First-principles data

compound	symmetry	system	theory	remark	result
rock-salt CaO with 2 Mg for Ca in 16 formula units	-	one quasi-random cell, stress-free, space group Fmmm	DFT-PBEsol	not checked against measurements	lowest zone-center optical phonon frequency of the 32-atom cell without LO-TO splitting 144 cm^-1; highest optic-mode wavenumber at the Brillouin-zone centre (cell of 32 atoms, LO–TO splitting omitted) 502 cm^-1
a-InGaZnO (In:Ga:Zn = 3:2:1)	-	O atom (bonded to 1 In and 2 Ga at 1.83 to 2.12 Å), quenched structure 6, no defects	DFT (r2SCAN)	such values missed their lab check; a learned potential made the glass	¹⁷O NMR quadrupolar coupling parameter C_Q 5.07 MHz; asymmetry ηQ of the quadrupole coupling tensor 0.10
the first transition state in the aqueous cleavage of the Si-O bond of Si(CF3)(OH)2-OSiH3 (a cluster model of a low-k film or a silane's monolayer) by HF with H3O⁺	-	3 further explicit waters, etchant at 1 mol/L, its parts already together, associative path; at this point: Si-F forms and H transfer	B3LYP-D4/C-PCM	-	Si–O distance to the leaving group 1.612 Å; imaginary frequency (absolute value) 211 cm^-1; silicon–fluorine separation along the forming bond 2.275 Å; angle θ between the incipient bond and the bond to the leaving group (LG) 82 deg
borophosphosilicate glass with three B and two P to 14 Si (modelled as Si28B6P4O75)	-	reaction B-O + H2S → B-SH + H-O of one molecule with one B-O bond, mean over 3 typical bonds	PBE0-D3(BJ) on r2SCAN+rVV10 geometries	barely checked against measurements; the glass is a bond-switching model; probably about 0.2 eV too low, to judge by coupled cluster on molecules; at some sites the attacked bond doesn't fully break	saddle-point energy (isolated molecule + pristine glass taken as zero) 1.86 eV; Ea (from the molecule's lowest state next to the bond) 1.94 eV
a-InGaO (In:Ga = 1:1)	-	O atom (bonded to 3 In and 1 Ga at 2.07 to 2.19 Å), quenched structure 8, no defects	HSE06 on r2SCAN geometries	such values missed their lab check; a learned potential made the glass	¹⁷O NMR quadrupolar coupling parameter C_Q 1.90 MHz
tetragonal SrTiO3(001) (SrO termination), clean at the outset, carrying 5.0 adsorbed HBr per nm²	-	removal of one surface atom as SrBr2(g), A = 1.21 nm² per surface cell	RPBE//r2SCAN+rVV10	not checked against measurements; a rebuilt layer, which a real surface needn't reach; an upper bound	removal energy at the easiest site found, with any ligands taken from the surface 2.16 eV
interfacial Si dangling bond (O₂Si back-bonds) at the Si(111)/SiO2 interface	-	1.4 Å into the amorphous SiO2 from interface 1, total charge 0, reaction: Si• + HF → Si-F + H	HISS + transition-state theory with a kT/h prefactor	one path at one site in one model; the released atom ends up bonded, not free; not checked against measurements	log10 of the zero-point-energy-corrected forward reaction frequency in Hz (s⁻¹) at 125 °C 9.9; log10 of the zero-point-energy-corrected forward reaction frequency in Hz (s⁻¹) at 400 °C 11.4
Ge(111) whose top-layer Ge atoms each carry one H	-	etch step Br2(g) → Br (on a further Ge and a further Ge) + Br (on a further H), with the surface's Ge-Ge and Ge-H parted, which frees HBr (the first reaction of Br2 near the Ge-Ge back bond of (*Ge)GeBr3; once the site has reacted with 2 HBr), A = 1.25 nm² per surface cell	rev-vdW-DF2//r2SCAN+rVV10	r2SCAN+rVV10 missed its lab check on barriers; a lower path may exist; another bond may react more easily; the saddle may be that of another motion	ΔE‡ relative to the adsorbed state 0.96 eV; saddle-point energy relative to the separated reactants 0.48 eV; backward reaction barrier 0.48 eV; overall activation energy, taken as the largest climb from any state to a later one 0.96 eV
a-InGaO (In:Ga = 3:1)	-	mean spectrum of 8 random O atoms, pristine structure from quench run 8, 1 eV line broadening, absolute energy scale set by the measured peak of ZnO	r2SCAN with half a core hole	not checked against measurements; a learned potential made the glass	O K-edge absorption cross section at the 1st of 2 peaks 0.94 Mb; σ_abs at O K-edge peak 2 of 2 0.89 Mb
O monovacancy close to the am-SiO2/beta-Ga2O3(-201) heterointerface	-	1.0 Å into β-Ga2O3 from interface 1	hybrid DFT (HSE06)	one site in one model; a metastable level; a nearby site is lower; a lower state of another sort isn't counted; this method missed its lab check	charge transition level (CTL) +2/+1 with the β-Ga2O3 VBM set to zero 2.64 eV
wurtzite AlN	-	Ga–Zn complex (Ga_Al–Zn_Al), charge 0, spin 1/2, about Cs symmetry, nucleus: Al with 4 N at 1.89 to 1.90 Å, 2.89 Å from the atom with the most spin	hybrid DFT (HSE06)	-	quadrupole coupling constant CQ(²⁷Al) 1.42 MHz; asymmetry of the EFG tensor 0.18; Voronoi atomic spin population ρ -0.003 electrons; local s-channel spin population (PAW-sphere projection) 0.001 electrons; site-projected net spin of p character (PAW sphere) -0.001 electrons; d-orbital spin population in the atom's PAW sphere -0.001 electrons
alpha-quartz SiO2	P3_221, trigonal	C–Cu complex (C_Si–Cu_i), charge 0, C1 symmetry, local vibrational mode: the highest of 3, mainly a stretch of O-C	DFT (r2SCAN)	-	mode kinetic energy fraction on the defect C 0.51; fractional contribution to the kinetic energy of the mode from one oxygen atom located 1.28 Å from the defect carbon 0.40; angle between the c axis and the displacement of the defect C atom 47 deg